crystal & symmetry & measured & theory & result \\
\hline
NaGa(SeO4)2 & No. 12 & - & r2SCAN+rVV10 & calculated density 4.16 g/cm3; formation energy ΔE_cp relative to the most competing phases -25 meV/atom; atomisation energy per atom 3.94 eV per atom \\
Ba5Y8Zn4O21 & No. 87 & - & r2SCAN meta-GGA & calculated density 6.13 g/cm3; formation energy ΔE_cp relative to the most competing phases -6 meV/atom; atomisation energy per atom 6.01 eV per atom \\
Pb2O(CO3) & P212121 & - & r2SCAN+rVV10 & calculated density 7.69 g/cm3; formation energy ΔE_cp relative to the most competing phases -15 meV/atom; atomisation energy per atom 5.09 eV per atom \\
La2Y2O & No. 123 & - & r2SCAN meta-GGA & calculated density 5.97 g/cm3; formation energy ΔE_cp relative to the most competing phases 139 meV/atom; atomisation energy per atom 4.94 eV per atom; density of states at the Fermi level 1.16 per eV per atom \\
Ba4Pt3O9 & No. 1 & - & r2SCAN+rVV10 & calculated density 8.46 g/cm3; formation energy ΔE_cp relative to the most competing phases -24 meV/atom; atomisation energy per atom 5.29 eV per atom \\
Fe7Co & No. 229 & - & r2SCAN meta-GGA & calculated density 8.09 g/cm3; formation energy ΔE_cp relative to the most competing phases 8 meV/atom; atomisation energy per atom 4.73 eV per atom; density of states at the Fermi level 0.74 per eV per atom \\
CoAl15Ge16O48 & P312 & - & r2SCAN meta-GGA & calculated density 4.27 g/cm3; formation energy ΔE_cp relative to the most competing phases 34 meV/atom; atomisation energy per atom 5.61 eV per atom \\
pyrochlore Lu2Ti2O7 & - & density 7290 kg/m³, or 7.29 g/cm³ & r2SCAN+rVV10 & calculated density 7.44 g/cm3; formation energy ΔE_cp relative to the most competing phases 18 meV/atom; atomisation energy per atom 7.18 eV per atom \\
HgGa4As4S & Cm & - & r2SCAN+rVV10 & calculated density 5.85 g/cm3; formation energy ΔE_cp relative to the most competing phases 16 meV/atom; atomisation energy per atom 3.22 eV per atom \\
GdScGe2O7 & No. 5 & - & r2SCAN meta-GGA & calculated density 5.24 g/cm3; formation energy ΔE_cp relative to the most competing phases 3 meV/atom; atomisation energy per atom 6.02 eV per atom \\
Tc4Fe3Ga2 & No. 2 & - & r2SCAN meta-GGA & calculated density 9.65 g/cm3; formation energy ΔE_cp relative to the most competing phases 103 meV/atom; atomisation energy per atom 5.03 eV per atom; density of states at the Fermi level 0.72 per eV per atom \\
Lu2GeO5 & C2/c & - & r2SCAN meta-GGA & calculated density 7.73 g/cm3; atomisation energy per atom 6.48 eV per atom \\
La2HgO4 & No. 12 & - & r2SCAN meta-GGA & calculated density 7.27 g/cm3; formation energy ΔE_cp relative to the most competing phases -76 meV/atom; atomisation energy per atom 5.63 eV per atom \\
orthorhombic LaScO3 & - & density 5.786 g/cm³ (perovskite, from unit-cell volume) & r2SCAN meta-GGA & calculated density 5.78 g/cm3; formation energy ΔE_cp relative to the most competing phases -63 meV/atom; atomisation energy per atom 7.13 eV per atom \\
MgZn4Te5 & I-4m2 & - & r2SCAN+rVV10 & calculated density 5.27 g/cm3; formation energy ΔE_cp relative to the most competing phases 10 meV/atom; atomisation energy per atom 2.73 eV per atom \\
Pt7Ag4 & No. 166 & - & r2SCAN meta-GGA & calculated density 17.16 g/cm3; formation energy ΔE_cp relative to the most competing phases 10 meV/atom; atomisation energy per atom 4.71 eV per atom; density of states at the Fermi level 0.73 per eV per atom \\
Tl2Te3 & No. 9 & density 7.988 g/cm³ (monoclinic, X-ray density, X-ray diffraction) & r2SCAN+rVV10 & calculated density 7.53 g/cm3; formation energy ΔE_cp relative to the most competing phases 43 meV/atom; atomisation energy per atom 2.62 eV per atom \\
Ti2TaPt5 & No. 123 & - & r2SCAN meta-GGA & calculated density 16.80 g/cm3; formation energy ΔE_cp relative to the most competing phases 90 meV/atom; atomisation energy per atom 6.57 eV per atom; density of states at the Fermi level 0.47 per eV per atom \\
sodalite-type Sr4Al6O12Se & - & - & r2SCAN meta-GGA & calculated density 3.21 g/cm3; formation energy ΔE_cp relative to the most competing phases 2 meV/atom; atomisation energy per atom 6.08 eV per atom \\
Ni2AlGe3 & C2221 & - & r2SCAN meta-GGA & calculated density 7.01 g/cm3; formation energy ΔE_cp relative to the most competing phases 50 meV/atom; atomisation energy per atom 4.34 eV per atom; density of states at the Fermi level 0.22 per eV per atom \\
CsTe4Se2 & No. 1 & - & r2SCAN+rVV10 & calculated density 5.07 g/cm3; formation energy ΔE_cp relative to the most competing phases 56 meV/atom; atomisation energy per atom 2.65 eV per atom \\
Y4ScSi2B8 & No. 127 & - & r2SCAN meta-GGA & calculated density 4.41 g/cm3; formation energy ΔE_cp relative to the most competing phases 4 meV/atom; atomisation energy per atom 6.07 eV per atom; density of states at the Fermi level 0.28 per eV per atom \\
W2Si & No. 70 & - & r2SCAN meta-GGA & calculated density 15.21 g/cm3; formation energy ΔE_cp relative to the most competing phases -1 meV/atom; atomisation energy per atom 7.03 eV per atom; density of states at the Fermi level 0.39 per eV per atom \\
Sr2InAl3 & No. 8 & - & r2SCAN meta-GGA & calculated density 3.91 g/cm3; formation energy ΔE_cp relative to the most competing phases 9 meV/atom; atomisation energy per atom 3.17 eV per atom; density of states at the Fermi level 0.20 per eV per atom \\
UCo6Ge6 & No. 191 & - & r2SCAN meta-GGA & calculated density 9.82 g/cm3; formation energy ΔE_cp relative to the most competing phases 122 meV/atom; atomisation energy per atom 4.49 eV per atom; density of states at the Fermi level 0.42 per eV per atom \\
Ag8Hg16In7RuSe32 & No. 1 & - & r2SCAN+rVV10 & calculated density 6.98 g/cm3; formation energy ΔE_cp relative to the most competing phases 68 meV/atom; atomisation energy per atom 2.63 eV per atom; density of states at the Fermi level 0.03 per eV per atom \\
SbSiTe3 & No. 148 & - & vdW-DF-cx & calculated density 5.65 g/cm3; formation energy ΔE_cp relative to the most competing phases -28 meV/atom \\
Sc7In8RuF48 & No. 148 & - & r2SCAN meta-GGA & calculated density 3.92 g/cm3; formation energy ΔE_cp relative to the most competing phases 6 meV/atom; atomisation energy per atom 4.87 eV per atom \\
Sc2MoO6 & No. 150 & - & r2SCAN meta-GGA & calculated density 4.48 g/cm3; formation energy ΔE_cp relative to the most competing phases 32 meV/atom; atomisation energy per atom 6.47 eV per atom \\
Rb3Ge4 & No. 71 & - & r2SCAN meta-GGA & calculated density 3.89 g/cm3; formation energy ΔE_cp relative to the most competing phases 57 meV/atom; atomisation energy per atom 2.72 eV per atom; density of states at the Fermi level 0.37 per eV per atom \\
Ca4CoO6 & No. 167 & - & r2SCAN+rVV10 & calculated density 4.00 g/cm3; formation energy ΔE_cp relative to the most competing phases -1 meV/atom; atomisation energy per atom 5.55 eV per atom \\
ScNb3C4 & No. 65 & - & r2SCAN meta-GGA & calculated density 6.74 g/cm3; formation energy ΔE_cp relative to the most competing phases -5 meV/atom; atomisation energy per atom 7.45 eV per atom; density of states at the Fermi level 0.29 per eV per atom \\